DFT results

compound, case, functional, ⟨r(Sn–N_ring)⟩ [Å], ⟨r(Sn–OOH)⟩ [Å], number of solute–outer water hydrogen bonds with the solute as donor, H-bond count with outer waters (solute as acceptor)
aqueous [Sn(CH2N5)(CH3N5)(OH)] complex, "trigonal pyramidal, singlet, ligand bound by 2 ring N, protonated at ring N; ligand, in any protonation state: 5-aminotetrazolate", B3LYP-D4/C-PCM with 12 explicit outer waters, 2.314, 2.096, 2, 4